Calculations on O-vacancy defect in low-density a-InGaZnO4 (5.53 g cm⁻³) (Fermi energy at EC, chemical potential set by ½O2) with HISS (remark: a learned potential made the glass; not checked against measurements) yield an inter-sample standard deviation of the defect formation energy at its most stable site, charge +2 of 0.15 eV and an inter-sample standard deviation of the defect formation energy at its most stable site, charge 0 of 0.18 eV.